Simulation summary

BCl3 adsorbed on amorphous Al2O3 with 7.2 F per nm², coverage 0.90 per nm², reacted: split into BCl2 (on O) and Cl (on Al), 1 B-Cl bond opened / r²SCAN+rVV10 (remark: not checked against measurements; one small patch, and a learned potential made the glass; the surface is metastable, as it has a lower form; other products may be lower) / reactive adsorption energy from the gas (negative if exothermic) -2.09 eV